Simulation summary

According to r2SCAN+rVV10, the Y-Mn-Pb compound YMnPb in P6_3/mmc (cell parameters taken from ScMnPb) has a net magnetization of 1.1 μ_B/atom.